Calculated properties

Task: estimate the r²SCAN result for the point defect O$_{i}$ in tetragonal Zr$_{3}$Si$_{2}$ (No. 127).
Answer: single-atom oxygen binding energy in the host 4.79 eV, volume change on inserting one O atom 2.8 Å^3 and M$_{tot}$(host cell + one O atom) − M$_{tot}$(host cell) 0.00 Bohr magnetons

Task: estimate the r²SCAN result for interstitial O in A15 Zr3Sn (Pm-3n).
Answer: single-atom oxygen binding energy in the host 4.84 eV, volume change on inserting one O atom 11.1 Å^3 and M$_{tot}$(host cell + one O atom) − M$_{tot}$(host cell) -1.3 Bohr magnetons

Task: estimate the r²SCAN result for interstitial O in tetragonal Ba2YCu3O6 (P4/mmm).
Answer: single-atom oxygen binding energy in the host 1.11 eV, volume change on inserting one O atom 0.5 Å^3, M$_{tot}$(host cell + one O atom) − M$_{tot}$(host cell) 0.00 Bohr magnetons and magnitude of the relaxation volume of a single O interstitial 0.5 Å^3

Q: What does r2SCAN+U give for the point defect O$_{i}$ in rhombohedral iron(II) orthosilicate (No. 148)?
A: The single-atom oxygen binding energy in the host is 1.34 eV, the volume change on inserting one O atom is -7.9 Å^3 and the M$_{tot}$(host cell + one O atom) − M$_{tot}$(host cell) is 0.00 Bohr magnetons.

Q: What does r²SCAN give for the point defect O$_{i}$ in rhombohedral Ti$_{3}$Fe$_{5}$Ge$_{2}$ (No. 166)?
A: The single-atom oxygen binding energy in the host is 1.69 eV, the volume change on inserting one O atom is 9.3 Å^3 and the M$_{tot}$(host cell + one O atom) − M$_{tot}$(host cell) is 0.00 Bohr magnetons.

Task: estimate the r²SCAN result for the point defect O$_{i}$ in trigonal Hf$_{11}$Mn$_{2}$Os$_{8}$Ir$_{3}$ (No. 164).
Answer: single-atom oxygen binding energy in the host 2.99 eV, volume change on inserting one O atom 6.8 Å^3 and M$_{tot}$(host cell + one O atom) − M$_{tot}$(host cell) 0.06 Bohr magnetons

Q: What does r²SCAN give for the point defect O$_{i}$ in orthorhombic HfSb (No. 63)?
A: The single-atom oxygen binding energy in the host is 5.08 eV, the volume change on inserting one O atom is 5.3 Å^3 and the M$_{tot}$(host cell + one O atom) − M$_{tot}$(host cell) is 0.00 Bohr magnetons.

Task: estimate the r²SCAN result for the point defect O$_{i}$ in hexagonal Ti$_{13}$Nb$_{2}$Al$_{3}$Sb$_{9}$ (No. 193).
Answer: single-atom oxygen binding energy in the host 2.23 eV, volume change on inserting one O atom 14.3 Å^3 and M$_{tot}$(host cell + one O atom) − M$_{tot}$(host cell) 0.00 Bohr magnetons